Formula, Method, Remark, Excess energy of the grain boundary per unit area [J/m2]
Σ41 (443)[1-10] symmetric tilt grain boundary in CsCl-type RhAl, DFT (PBEsol), not checked against measurements; a lower structure may exist, 1.619
the asymmetric 38.8° grain boundary (-8 -11 10)/(16 -5 -2) (Σ95) in bcc Mo, DFT (PBEsol), not checked against measurements, 2.2